First-principles data

formula; case; method; remark; ¹⁷O quadrupolar coupling constant C_Q [MHz]
amorphous InGaZnO4 of low density (5.24 g/cm³); "O atom (bonded to 1 Ga and 3 Zn; 3.37 Å from the defect) at interstitial H (charge -1; as a hydroxyl; nearest metals Zn at 2.7 Å, In at 2.8 Å, Ga at 2.8 Å, In at 3.0 Å and Zn at 3.1 Å)"; HSE06 on r2SCAN geometries; "such values missed their lab check; a learned potential made the glass; metals trap two of the electrons, and in HSE06 such forms are almost never as stable as charge +1; includes a lasting rearrangement of the glass"; -2.71